Calculated properties

[PBE0@PBE] Ba₂ZnBiSb (space group Ima2): calculated smallest direct gap = 1.494 eV
[DFT (LDA)] HfSSe (space group P3m1), +2% axial strain along [11-20] at fixed cross-section: calculated smallest direct gap = 1.315 eV